Formula & Space group & System & Functional & V/N [Å^3/atom] \\
\hline
orthorhombic Ga2AlInSb4 & Pmm2, orthorhombic & (1,1) superlattice & DFT (PBE) & 32 \\